DFT results

We ran r2SCAN+rVV10 on the monoclinic Ba7B4S13 (0 1 0) surface in #15 (S termination above 2 S) and found that its displacement of surface sulfur atoms away from the middle of the slab is -0.04 Å.

When the monoclinic NiMg2O3 (1 0 -1) surface in #12 (NiMg2O3 termination above NiMg2O3) is calculated with r2SCAN+U, the displacement of surface oxygen atoms away from the middle of the slab is 0.02 Å, the displacement of surface magnesium atoms away from the middle of the slab is -0.02 Å and the displacement of surface nickel atoms away from the middle of the slab is -0.04 Å.

We ran r2SCAN+U on the trigonal Mn2BaF6 (10-10) surface in #162 (half a layer of BaF2 termination above Mn) and found that its displacement of surface fluorine atoms away from the middle of the slab is -0.09 Å and its displacement of surface barium atoms away from the middle of the slab is -0.73 Å.

When the (100) surface of Co3Pt5 in P4/mmm (ending in half a plane of Co2Pt2 over CoPt3) is calculated with DFT-r2SCAN, the displacement of surface cobalt atoms away from the middle of the slab is -0.31 Å and the displacement of surface platinum atoms away from the middle of the slab is -0.42 Å.

When the (010) surface of SrCaCrF7 in Pnma (ending in F over F and SrCaCrF3) is calculated with r2SCAN+U, the displacement of surface fluorine atoms away from the middle of the slab is -0.06 Å.

We ran r2SCAN+U on the trigonal MnSrSeO6 (11-20) surface in #149 (O termination above O and O) and found that its displacement of surface oxygen atoms away from the middle of the slab is -0.14 Å.

We ran DFT-r2SCAN on the (0001) surface of Ca2MnPt3 in R-3m (ending in half a plane of Mn over Ca) and found that its displacement of surface manganese atoms away from the middle of the slab is -0.15 Å.

We ran r2SCAN+rVV10 on a (2 1 0)-oriented surface of altaite (PbTe) (half a layer of PbTe termination above PbTe) and found that its displacement of surface lead atoms away from the middle of the slab is -0.20 Å and its displacement of surface tellurium atoms away from the middle of the slab is 0.01 Å.

We ran r2SCAN+rVV10 on the (111) surface of Cs2SnI6 in Fm-3m (ending in CsI3 over Sn) and found that its displacement of surface iodine atoms away from the middle of the slab is 0.01 Å and its displacement of surface cesium atoms away from the middle of the slab is -0.25 Å.

We ran DFT-r2SCAN on the (10-2) surface of CuV3O8 in P-1 (ending in O over O) and found that its displacement of surface oxygen atoms away from the middle of the slab is 0.04 Å.

When the vacancy-ordered double perovskite PtRb2I6 (1 1 0) surface (2 I termination above Rb2PtI2) is calculated with r2SCAN+rVV10, the displacement of surface iodine atoms away from the middle of the slab is -0.06 Å.

When the orthorhombic AlPtPr (0 0 1) surface in #62 (Pr termination above Pt) is calculated with DFT-r2SCAN, the displacement of surface praseodymium atoms away from the middle of the slab is 0.09 Å.

We ran DFT-r2SCAN on the (110) surface of Heusler Pd2HfSn in Fm-3m (ending in Pd2HfSn over Pd2HfSn) and found that its displacement of surface palladium atoms away from the middle of the slab is -0.12 Å, its displacement of surface hafnium atoms away from the middle of the slab is -0.06 Å and its displacement of surface tin atoms away from the middle of the slab is 0.12 Å.

When the (011) surface of Sr3Ga4 in Immm (ending in half a plane of Sr over Sr and Ga) is calculated with DFT-r2SCAN, the displacement of surface strontium atoms away from the middle of the slab is -0.36 Å.

When the monoclinic W2NdRbO8 (2 0 -1) surface in #15 (O (out of 3 O) termination above 2 O (out of 3 O), W, O, RbNd, O, W, 3 O, 3 O and W) is calculated with DFT-r2SCAN, the displacement of surface oxygen atoms away from the middle of the slab is -0.26 Å.

When the (10-10) surface of Ba5Cr5O14 in P-3m1 (ending in O (out of Ba2CrO2) over Ba2CrO (out of Ba2CrO2) and O) is calculated with DFT-r2SCAN, the displacement of surface oxygen atoms away from the middle of the slab is -0.36 Å.